Simulation summary

crystal & system & theory & remark & lg of the hydroxylated SiGe/SiO$_2$ uptake rate ratio at 150 °C \\
\hline
Si0.5Ge0.5(100), with OH on each dimer's Si and H on its Ge, on alternate sides of the row versus amorphous SiO2 with 4.1 OH per nm² & initial uptake of tricarbonyl(trimethylenemethane)ruthenium with no inhibitor, 10 Pa precursor partial pressure & transition-state theory on HSE06-D3(BJ)//r²SCAN+rVV10 (no better than guessing on published processes) & r2SCAN+rVV10 missed its lab check on sticking probabilities; first steps on ideal surfaces, not a film's selectivity; one patch of a glass that a learned potential made; the reference surface relaxed to a lower form; the slab has a lower form; this approach missed its lab check on selectivity; uptake on hydroxylated SiGe is rough & -4.7 \\